First-principles data

Crystal  Symmetry  Functional  Compression modulus [GPa]
WPtNi2  I-4m2  GGA-PBEsol  292